DFT (LDA) predicts that sulfur incorporated on the carbon sublattice in UB2C [R-3m] (1-in-6 replacement) has a density of states within about 0.4 eV of the Fermi energy of 1.104 states/eV per atom, a degree of spin polarisation around EF of 21.13 %, a cell spin magnetic moment of 6.606 μ_B and a max. atomic spin moment ms of 1.125 μ_B.

DFT-HSE06 predicts that the (10-10) facet of Rb2LiTiCl6 (rubidium lithium titanium chloride) [P-3m1] (18.1 Å thick film) (remark: doubtful: the cells may differ in a second way, such as a distortion that only some of them made, so their differences needn't come from the stated change) has a shortest nearest-neighbor distance of 2.389 angstrom.

PET-OMat-S (machine-learned potential) gives the Ni-Cu-Sn compound Ni2CuSn4 [R-3m] a polycrystalline shear modulus in the Voigt-Reuss-Hill approximation of 38.17 GPa, an E_Hill of 99.80 GPa, an elastic constant C11 of 130.4 GPa, an elastic constant C12 of 66.34 GPa, an elastic constant C13 of 59.41 GPa and an elastic constant C33 of 145.9 GPa.

DFT-PBEsol gives the (010) facet of TiRuSi (titanium ruthenium silicide) [Pnma] (7.9 Å thick film) a WF of 4.6 eV.

DFT-PBEsol predicts that a neutral Ca vacancy (next to 6 Ca, 2 Sn and 6 Zn) in Ca6Zn5Sn [Immm] (24-atom cell, from the pure elements) has a ΔEf of 1.5 eV.

DFT-r2SCAN predicts that the Y-Ag-Mg compound Y2Ag2Mg3 [C2/m] has a Mg–neighbour distance averaged over the 5 closest atoms of 2.952 angstrom.

HSEsol+SOC predicts that an Ag2GeTe3(010) slab [Cc] (20.0 Å thick film) has a conduction band minimum below the vacuum level of 4.6 eV.

AM05 gives calcium incorporated on the strontium sublattice in Sr-Ir-Cu-Ga compound Sr2Ir3CuGa4 [P-4m2] (25% Ca doping) a density of states within about 0.4 eV of the Fermi energy of 0.466 states/eV per atom.

DFT-r2SCAN gives the (001) facet of NbGe (niobium germanide) [P213] (15.3 Å thick film) a calculated bandgap of 0.0 eV.

DFT-r2SCAN gives a neutral zirconium vacancy (12-fold site) in Co4Zr3Ge2Si2 [Immm] (33 atoms/cell) a density of states within about 0.4 eV of the Fermi energy of 0.728 states/eV per atom.

DFT-HSE06 predicts that the (100) facet of Fe2TlS2 (iron thallium sulfide) [I4/mmm] (3.6 Å thick film) (remark: doubtful: it includes the strain energy of another functional's geometry) has a surface formation energy of 0.9 J m⁻².

DFT-HSE06 gives A15 PtTi3 a density of states within about 0.4 eV of the Fermi energy of 0.845 states/eV per atom.